Computed values

r2SCAN gives hexagonal Sc6YZr (space group P-6m2) a width of hyperbolic range of 0.00 eV and a mean interband ε2 from 800 to 2500 nm of 27.

r2SCAN gives hexagonal Ba2Mg6Zn3 (space group P-62m) a width of hyperbolic range of 0.00 eV and a mean interband ε2 from 800 to 2500 nm of 43.

r2SCAN gives tetragonal GaIr2Li4Si (space group P-4m2) a width of hyperbolic range of 0.00 eV and a mean interband ε2 from 800 to 2500 nm of 31.

r2SCAN gives tetragonal SrY2Zn3 (space group P4/mmm) a width of hyperbolic range of 0.00 eV and a mean interband ε2 from 800 to 2500 nm of 28.

r2SCAN gives orthorhombic Co7Fe (space group Cmmm) a width of hyperbolic range of 0.00 eV and a mean interband ε2 from 800 to 2500 nm of 31.

r2SCAN gives monoclinic Ag2Ca3In4 (space group C2/m) a width of hyperbolic range of 0.06 eV and a mean interband ε2 from 800 to 2500 nm of 27.

r2SCAN gives orthorhombic Cu2La3Y (space group Pmc21) a width of hyperbolic range of 0.00 eV and a mean interband ε2 from 800 to 2500 nm of 42.

r2SCAN gives tetragonal AsPt3Sr (space group P4mm) a width of hyperbolic range of 0.00 eV and a mean interband ε2 from 800 to 2500 nm of 31.